Computed values

TaY$_4$N$_5$ (I4); r2SCAN; average volume per atom: 13.7 Å³ per atom
Sc$_5$Te$_4$ (I4/m), temperature: 1600; PET-OMat; maximum minus minimum axial CTE (300–1600 K, uMLIP MD): 3.5 ×10⁻⁶ K⁻¹